r²SCAN gives Rh substituting for Hf in AlB2-type HfB2 [P6/mmm] (1 in 8) an a of 3.128 angstrom, a unit-cell parameter c of 3.461 angstrom, a mean distance between the dopant and its 12 nearest neighbours of 2.513 angstrom and a change in cell volume per atom of -1.056 %. r2SCAN+D3(BJ) predicts that TaMo3Se4S2Te2 [Cm, no. 8] has a D(E) averaged from about 0.4 eV below to about 0.4 eV above EF of 0.324 states/eV per atom and an energy of mixing ΔE_mix (reference states: TaMo3Se6Te2 and TaMo3S6Te2, both in space group Cm) of -0.005 meV/atom. BEEF-vdW predicts that Cu6InSn [P-6m2] (remark: doubtful: it includes the strain energy of another functional's geometry) has a ΔHf of 0.03 eV per atom. r²SCAN predicts that PdAgSn2 [P-3m1, no. 164] has an a of 4.200 angstrom, a unit-cell parameter c of 5.639 angstrom, a crystal density of 8.708 g/cc, a mean NN distance of 2.755 angstrom and a smallest interatomic separation of 2.733 angstrom. r²SCAN gives Mg3Hf2TiN6 (100) [C2/m, no. 12] (13.2 Å thick film) a VBM depth below vacuum of 4.06 eV. HSE06+D3(BJ) predicts that osmium tetrachloride [Cmmm, no. 65] has a calculated widest band gap in the vicinity of the Fermi level of 2.025 eV, a calculated highest occupied to lowest unoccupied eigenvalue gap of 2.025 eV and a max. atomic spin moment ms of 1.270 Bohr magnetons. r²SCAN predicts that W6Ag (10-11) [R-3, no. 148] (7.8 Å thick film) has a vacuum work function of 4.30 eV. SevenNet-l3i5 (machine-learned potential) predicts that SrPd2InSn [P4/nmm, no. 129] has a c11 of 79.13 GPa, a c12 of 52.66 GPa, a c13 of 64.43 GPa, a c33 of 87.42 GPa and a c44 of 0.18 GPa. HSE gives a (0001)-oriented film of Mg3YSc3 (thickness ≈ 13 Å, indices referred to the ordered cell, Zn substituted for the outermost Mg) a vacuum work function of 3.49 eV. GGA-PBEsol predicts that AgAuTe [C2/m, no. 12] has a D(E) averaged from about 0.4 eV below to about 0.4 eV above EF of 0.220 states/eV per atom. r²SCAN predicts that Sc3NiAu2 [P-3m1, no. 164] has an a of 4.679 angstrom, a unit-cell parameter c of 11.56 angstrom, a crystal density of 8.905 g/cc, a mean NN distance of 2.774 angstrom and a smallest interatomic separation of 2.713 angstrom. r2SCAN+rVV10+SOC predicts that a gallium-on-aluminum substitution (Ga_Al) (next to 6 Al and 8 Ru) in Ru3CuAl4 [Pmmm, no. 47] (substitution level 1/16) (remark: doubtful: it includes the strain energy of another functional's geometry) has an energy of substitution of 0.79 eV.